formula	functional	result
a Σ7(123) grain boundary in Cu with O in hole 2	r²SCAN (VASP, on a learned potential's structure, cutoff ev: 450, mesh ang: 32)	segregation energy per defect -0.9 eV; specific grain-boundary energy 0.37 J/m²
Σ19(116) Mo GB (variant 2) with V_Mo (loose site) + V_Mo (tight site)	r2SCAN meta-GGA	segregation energy per defect -3.08 eV; specific grain-boundary energy 2.168 J/m²; GB excess volume 0.313 Å; grain boundary specific resistivity 0.835 fΩ m²